Simulation summary

a-InGaZnO4 functionalized with OH at 6.9 groups/nm², surface O atom (bonded to Ga and In; 1.2 Å below the adsorbate-free surface's top heavy atom) beside the adsorbed product of the step O-H* + O-AlMe(OiPr)* → (O)2Al(OiPr)* + CH4 (earlier: AlMe2(OiPr) monomer binds at O-H and loses Me as CH4), adsorbed at a surface density of 0.86 × 10¹⁴ per cm²; r²SCAN on r²SCAN+rVV10 geometries (remark: one small patch, and a learned potential made the glass; the surface is metastable, as it has a lower form; the product may have lower forms); Bader charge of O (ground state) -1.23 e; Bader charge of O (with the core hole, counting its charge) -0.75 e
α-alumina, pair made of a substitutional calcium impurity at the aluminum site and a substitutional germanium impurity at the aluminum site (CaAl–GeAl), charge +2, spin 1, about C1 symmetry, nucleus: O with 4 Al at 1.87 to 2.19 Å and 1 O at 2.14 Å, with the most spin; DFT-HSE06; net p spin on the atom (in its PAW sphere) 0.450 electrons
bare monoclinic HfO2(-111), one impact of a neutral 50 eV Kr atom, incident along the normal, on a line that passes 0.80 Å from O 1.2 Å below the top and 1.59 Å from Hf 1.2 Å below the top, slab at 0 K, depths below the host's highest atom, negative above it; r²SCAN molecular dynamics (remark: one trajectory, not a mean); kinetic energy of the slab (at 534.1 fs) 9.78 eV
amorphous SrTiO3, reaction Ti-O + H2 → Ti-H + H-O of one molecule with one Ti-O bond, at one 1.99 Å bond picked as typical, with the attacked Ti bonded to 5 O, and the leaving O to 2 Ti and 2 Sr at angles of 86°, 97° and 101° to the bond, with the molecule beside it, before it reacts; r²SCAN+rVV10 (remark: a learned potential made the glass); distance from the attacked Ti to the leaving O 2.01 Å; distance from the attacked Ti to the molecule's attacking H 4.17 Å; distance from the molecule's attacking H to the transferred H 0.75 Å; distance from the leaving O to the transferred H 3.85 Å
amorphous In-Ga oxide (In:Ga = 2:1), Ga atom (bonded to 4 O; 3.74 Å from the defect) at interstitial H (charge +1; as a hydroxyl; nearest metals In at 2.6 Å, Ga at 2.6 Å, In at 2.7 Å, In at 2.8 Å and In at 3.5 Å); LAK on r²SCAN geometries (remark: such values missed their lab check; a learned potential made the glass); quadrupole coupling C_Q of ⁷¹Ga 13.8 MHz
bare anatase TiO2(101), C atom (bonded to 3 F and C; one of 2 alike) of intact adsorbed hexafluoroacetylacetone (enol), coverage 0.86 per nm²; r²SCAN on r²SCAN+rVV10 geometries (remark: at best metastable, as a reacted form is lower); Bader charge of C (ground state) 1.80 e; Bader charge of C (with the core hole, counting its charge) 0.84 e; adsorbate's gain of Bader electrons with the core hole (which overstates the charge transfer) 0.20; range of the initial-state C 1s shifts over the like atoms (highest less lowest) 0.22 eV
wurtzite GaN (P63mc), Sn on Ga's site next to interstitial H, net spin 0 μB at charge +2 and 1 μB at charge +1, in a metastable form at charge +2; HISS + one-dimensional multiphonon theory with HSE06 coupling (remark: one charge is never the lowest (negative U); the pair isn't bound at some charges; one vibration describes it poorly; such values missed their lab check badly, and real capture can be far faster); direct multiphonon capture cross-section at 300 K (hole capture at charge +1) 1e-24 cm²
CH3I on the Al/Cu-terminated (101) facet of the θ phase of CuAl2; RPBE//rev-vdW-DF2 (remark: the same calculation in rev-vdW-DF2 missed its lab check); adsorption energy (negative if bound) 0.04 eV; formation energy (against CH4(g), HI(g) and H2(g)) 0.78 eV
gas-phase dissociative ionization e⁻ + P(NHMe)3 → P(NHMe)2⁺ + NHMe + 2 e⁻; PBE0-D3(BJ)//ωB97X-D3(BJ) (remark: not checked against measurements); thermochemical threshold energy at 0 K 8.73 eV
tetragonal P42/nmc ZrO2 with Al substituting 12.5% of the cation sites and charge-compensating vacancies on 3.12% of the O sites, in-plane cell vectors of the polar phase's (001) plane scaled by -2% biaxial strain, own orientation of lowest energy, one special quasi-random Zr28Al4O62 cell; r²SCAN+rVV10 (remark: the tetragonal cell is distorted, and is tetragonal only on average); density 5.833 g/cm³; effective polar phonon frequency 296 cm-1
lone P adatom on an octahedrally coordinated (1T) PtSe2 monolayer; r²SCAN+rVV10; distance to the nearest Se atom (at the easiest hop's saddle) 2.29 Å; height above the clean surface's outermost atom (at the easiest hop's saddle) 1.52 Å; Bader charge (at the easiest hop's saddle) 0.14 e; magnitude of its Hirshfeld spin moment (at the easiest hop's saddle) 0.23 μB
amorphous In2O3 (a-In2O3), O atom (bonded to 4 In at 2.15 to 2.28 Å), defect-free, melt-quenched sample 5; HSE06 on r²SCAN geometries (remark: such values missed their lab check; a learned potential made the glass); quadrupole coupling C_Q of ¹⁷O 3.36 MHz
MoF6 + CH3CH2OH → Mo(CH3CH2O)F5 + HF TS (protolysis, gas phase), on the singlet surface; ωB97X-D3(BJ); magnitude of the imaginary frequency 444 cm-1; total Hirshfeld charge on the first reactant's atoms -0.09 e
bare InSb(110) surface, reaction Si2H6(g) → SiH3* + SiH3* (dissociative adsorption; SiH3 goes to the In atom and SiH3 to the Sb atom) at two bonded surface atoms (bare In and bare Sb), A = 1.80 nm² per surface cell; r²SCAN+rVV10 (remark: not checked against measurements); adsorption energy before reaction (negative if bound) -0.52 eV; reaction energy (from the separated reactants to the product) -0.66 eV
hafnon (hafnium silicate), pair made of a substitutional boron impurity at the silicon site and a silicon-on-hafnium antisite (BSi–SiHf), charge -2, spin 1/2, about Cs symmetry, nucleus: O with 1 Si at 1.61 Å and 1 Hf at 2.10 Å, 2.37 Å from the atom with the most spin, mean of 2 alike; PBEsol on HSE06 geometries; isotropic ¹⁷O hyperfine coupling a -81.0 MHz; axial ¹⁷O hyperfine coupling b (A∥ = a + 2b) -6.06 MHz; quadrupole coupling eQVzz/h of ¹⁷O -3.12 MHz; net spin on the atom (in its Voronoi cell) 0.058 electrons
2H-WS2 (P63/mmc), Nb on W's site next to a vacancy of S, 2H polytype, at the measured lattice, charge -1, atom: W with 5 S at 2.37 to 2.40 Å and 1 Nb at 3.05 Å, 2.4 Å from the defect; DFT-r2SCAN; Bader charge of W (ground state) 1.07 e; change in the Bader charge of W (from the perfect crystal) -0.29 e
monoclinic zirconia (P2_1/c), substitutional indium impurity at the zirconium site (InZr), charge 0, spin 1/2, about C1 symmetry, nucleus: O with 3 Zr at 2.18 to 2.30 Å and 1 In at 2.20 Å, 2.63 Å from the atom with the most spin; r²SCAN on HSE06 geometries (remark: a lower, rearranged state exists; in a test radical the isotropic part was over 25% off the all-electron value); isotropic ¹⁷O hyperfine coupling a -1.95 MHz; axial ¹⁷O hyperfine coupling b (A∥ = a + 2b) -4.44 MHz
MgZnO2, Pmc2₁ phase, with 12.5% of Mg replaced by Nb (2.6 × 10^21 cm^-3), ordered alloy, periodic dopants in charge state q = 0, undoped lattice parameters from r2SCAN, w/o SOC; HSE06 on r²SCAN geometries (remark: not checked against measurements); Fermi level above the conduction band edge 1.657 eV
bare wurtzite ZnO(10-10), C atom (in C2H5S; bonded to 2 H, C and S) of reacted EtSH (split into C2H5S (on Zn) and H (on O)), coverage 0.75 per nm²; HSE06 ΔSCF on r²SCAN+rVV10 geometries (remark: not checked against measurements; other products may be lower); core-level C 1s binding-energy shift (relative to C bonded to 2 H, C and S in gaseous EtSH) -1.28 eV
the aqueous cleavage of the W-O bond of WO2(OH)-OWO2OH (a cluster model of WO3) by H3PO4, no further explicit waters, etchant at 1 mol/L, a path on which the metal first binds the new group; ωB97M-V/SMD//B3LYP-D4 (remark: this method missed its lab check; includes the metal's uptake of water; the metal may hold too few waters; forms with a further bridge, which can be much lower, were left out); Gibbs energy of the reactant complex relative to the separated reactants (25 °C) -3.6 kJ/mol; Gibbs energy of the first transition state relative to the separated reactants (W-O forms, 25 °C) 2.5 kJ/mol; Gibbs energy of the first intermediate relative to the separated reactants (with the bond whole and a new group other than water on the metal, 25 °C) -17.6 kJ/mol; Gibbs energy of the second transition state relative to the separated reactants (W-O forms, 25 °C) -3.4 kJ/mol; Gibbs energy of the second intermediate relative to the separated reactants (with the bond whole and a new group other than water on the metal, 25 °C) -16.0 kJ/mol; Gibbs energy of the product complex relative to the separated reactants (25 °C) 14.2 kJ/mol
diamond cubic Si (Fd-3m), Zn on Si's site next to interstitial Na, charge 0, spin 1/2, about Cs symmetry, nucleus: Si with 4 Si at 2.35 to 2.36 Å, 6.05 Å from the atom with the most spin, mean of 2 alike; DFT-HSE06 (remark: probably depends on the cell's size; the isotropic part lacks core polarization); principal ²⁹Si hyperfine value (smallest in size) -3.22 MHz; principal ²⁹Si hyperfine value (middle in size) -3.52 MHz; principal ²⁹Si hyperfine value (largest in size) -14.4 MHz
the reaction CH3CH2CH2N(CH3)CH3* → CH3CHCH2N(CH3)CH3* + H* on Al-terminated Ni2Al3(10-11); harmonic transition-state theory on rev-vdW-DF2 (remark: this method missed its lab check on barriers); log10 of the forward rate constant in s⁻¹ (200 °C) 3.6; log10 of the forward rate constant in s⁻¹ (300 °C) 5.1; log10 of the forward rate constant in s⁻¹ (400 °C) 6.1; log10 of the backward rate constant in s⁻¹ (300 °C, per site at unit coverages) -1.1; log10 of the reaction probability per collision from the gas (300 °C) -3.3
amorphous In-Zn-O with In:Zn = 5:1, In atom (neighbours O at 2.08, 2.09, 2.12, 2.17 and 2.19 Å; nearest metal Zn at 3.26 Å; 2.47 Å from the defect) at an O vacancy (charge +2; the missing O was bonded to 3 In; nearest metals In at 2.5 Å, In at 2.6 Å, In at 2.6 Å, In at 3.4 Å and In at 3.4 Å); LAK ΔSCF on r²SCAN geometries (remark: not checked against measurements; a learned potential made the glass; without the cell's charged background, about 0.2 eV higher per unit of positive charge); core-level In 3d binding-energy shift (relative to its element's mean in the defect-free film) 0.24 eV
dissociation of adsorbed Ti(CH3)Cl3 into adsorbed TiCl3 and CH3 on the Si-terminated (111) surface of C54 TiSi2 carrying 17.6 Ti atoms per nm², in-plane cell area 1.36 nm²; rev-vdW-DF2 (remark: this method missed its lab check on clean surfaces' barriers; the program warned about an electronic state; it may split as it lands); activation barrier from the adsorbed reactant 0.73 eV